First-principles data

Calculations on CoCu2Ni (space group C2/m) with HSE06 (remark: doubtful) yield an E<sub>mix</sub> (ref. CoNi<sub>3</sub> and CoCu<sub>3</sub>, both R-3m) of -5.118 meV per atom.